Simulation summary

cyclo[C(CHCH3)CHCHCHCH]* → cyclo[C(CHCH2)CHCHCHCH]* + H* on Rh(100); RPBE//rev-vdW-DF2; activation barrier from the adsorbed reactant: 0.58 eV; energy of the transition state relative to the gas-phase reactant: -1.51 eV